GGA-PBE gives tantalum pentoxide (Pbam) (+2.4% biaxial strain in the (010) plane) (remark: doubtful) an orientationally averaged effective hole mass (harmonic average) of 4.983 m_e. PBE+D3(BJ) gives Li2Sn2O5 (Ccc2) (+1% uniaxial strain along [010]) an orientationally averaged effective hole mass (harmonic average) of 3.304 m_e. MS2 gives K2Na2PBr (P4mm) (remark: doubtful) an orientationally averaged effective hole mass (harmonic average) of 0.540 m_e. r²SCAN+D3(BJ) predicts that Na2CaH2Cl2 (P4/mmm) has an orientationally averaged effective hole mass (harmonic average) of 1.145 m_e. r²SCAN gives Dion–Jacobson layered perovskite CsLaNb2O7 (+2% uniaxial strain along [100], other dimensions held) (remark: doubtful) an orientationally averaged effective hole mass (harmonic average) of 1.630 m_e. PBEsol+U predicts that ordered Sn0.5Si0.5O2 (P-3m1) has an orientationally averaged effective hole mass (harmonic average) of 2.096 m_e. GGA-PBE predicts that Rb3Cl2Br (P-3m1) has an orientationally averaged effective hole mass (harmonic average) of 1.553 m_e, a Hill-averaged shear modulus GH of 7.31 GPa, a VRH Young's modulus of 18.94 GPa, a C11 of 25.48 GPa and a C12 of 9.31 GPa. GGA-PBE predicts that Cd6SeSTe4 (C222) has an orientationally averaged effective hole mass (harmonic average) of 0.137 m_e.